DFT results

formula  space group  system  theory  remark  result
RbMnMo2O8  C2/m  -  DFT-r2SCAN  -  magnetic moment 0.00 μB per atom
tetragonal Cd₂ZnSSe₂  No. 119  -  PBEsol0  -  calculated electronic band gap 2.25 eV
MgTlH3  Pm-3m  +3% biaxial strain in the (110) plane, other dimensions held  DFT-PBE  without LO-TO splitting  highest phonon wavenumber at q = 0 (without LO–TO splitting) 1040 cm^-1
zinc blende SnC  No. 216  -  PET-OMAD-S+D3(BJ) (machine-learned potential)  -  cell volume per atom 15.6 Å³ per atom